DFT results

When the gas-phase reaction CH2CCHCHCHCCH → CH2CCCHCHCCH + H is calculated with a collision-limit estimate on ωB97M(2)//PBE0-D3(BJ) with Lindemann falloff (remark: not checked against measurements), the log10 of an upper bound on the rate constant in s⁻¹ (300 °C, in 100 Pa of N2) is -15.9.